Within r2SCAN on HSE06 geometries, a complex of substitutional Sn and substitutional Ga in Si-I (charge 0, spin 1/2, about C3v symmetry, nucleus: Si with 4 Si at 2.35 to 2.36 Å, 3.87 Å from the atom with the most spin, mean of 3 alike) (remark: probably depends on the cell's size) is found to have a spin density integrated over the atom's Voronoi cell of 0.025 electrons.